Calculated properties

Formula, System, Functional, Remark, Lower limit of log_10[R_uptake(Ru(0001))/R_uptake(ZrO2)] at 150 °C, Lower limit of log_10[R_uptake(Ru(0001))/R_uptake(ZrO2)] at 250 °C, Lower limit of log_10[R_uptake(Ru(0001))/R_uptake(ZrO2)] at 350 °C, Upper estimate of log10 of the uptake rate on Ru(0001) relative to ZrO2 at 150 °C, Upper estimate of log10 of the uptake rate on Ru(0001) relative to ZrO2 at 250 °C, Upper estimate of log10 of the uptake rate on Ru(0001) relative to ZrO2 at 350 °C
"uncovered Ru(0001) compared with hydroxyl-covered monoclinic ZrO2(-111), bridging OH density 4.5 nm⁻²", "initial uptake of tricarbonyl(trimethylenemethane)ruthenium after the inhibitor 3-hexyne (100 Pa; a full layer wherever it stays), precursor pressure at the surface 10 Pa", transition-state theory on rev-vdW-DF2//r²SCAN+rVV10 (no better than guessing on published processes), "this method missed its lab check on sticking probabilities; first steps on ideal surfaces, not a film's selectivity; the limits are for a further step that takes 1 s or no time; this approach missed its lab check on selectivity; uptake on Ru(0001) is rough; uptake on ZrO2 is rough", -17.3, -14.0, -11.8, -11.5, -7.0, -5.8